DFT results

Task: estimate the r²SCAN on r²SCAN+rVV10 geometries result for a C atom (in a molecule with no bond to the surface; bonded to 2 H, C and Ru; one of 2 alike) of intact adsorbed (2,4-dimethylpentadienyl)(ethylcyclopentadienyl)ruthenium on (101) face of alpha-cristobalite SiO<sub>2</sub> carrying 4.9 hydroxyls per square nanometre as single silanols (at a coverage of 0.61/nm²).
Answer: initial-state Bader charge of C (no core hole) -0.09 e, Bader charge of C with the core hole (hole charge included) -1.15 e, number of electrons gained by the adsorbate on core-hole formation from Bader analysis, which overestimates the charge transfer 0.06 and initial-state C 1s CLS range over like atoms (max − min) 0.14 eV

Task: estimate the r²SCAN on r²SCAN+rVV10 geometries result for a C atom (in a molecule with no bond to the surface; bonded to 2 O and C) of intact adsorbed acetic acid on (OH + H)/Si(100)-(2×1) (one pair per dimer, all OH on one side of the row) (at a coverage of 0.85/nm²) (remark: at best metastable, as a reacted form is lower; less sure, as electrons probably drifted into a level that the hole pulls down; a charge-transfer final state, so the main line may lie higher).
Answer: Bader charge of C with the core hole (hole charge included) 0.40 e and number of electrons gained by the adsorbate on core-hole formation from Bader analysis, which overestimates the charge transfer 0.48

Q: What does r²SCAN on r²SCAN+rVV10 geometries give for a C atom (in C5H9O2; bonded to 3 H and C; one of 2 alike) of reacted acetylacetone (enol) (turned into C5H9O2 (with H from the slab, on Si)) on Si0.5Ge0.5(100)-(2×1), with one H on each dimer atom (coverage 0.82 per nm²) (remark: one random arrangement of the alloy; other products may be lower)?
A: The initial-state Bader charge of C (no core hole) is 0.03 e, the Bader charge of C with the core hole (hole charge included) is -1.09 e and the number of electrons gained by the adsorbate on core-hole formation from Bader analysis, which overestimates the charge transfer is 0.12.

Task: estimate the r²SCAN on r²SCAN+rVV10 geometries result for a C atom (in C2H6In; bonded to 3 H and In; one of 2 alike) of the adsorbed product of the step InMe3 → InMe2* + Me* on pristine Ru(0001) (at a coverage of 0.99/nm²) (remark: the product may have lower forms).
Answer: initial-state Bader charge of C (no core hole) -0.41 e, Bader charge of C with the core hole (hole charge included) -1.22 e and number of electrons gained by the adsorbate on core-hole formation from Bader analysis, which overestimates the charge transfer 0.61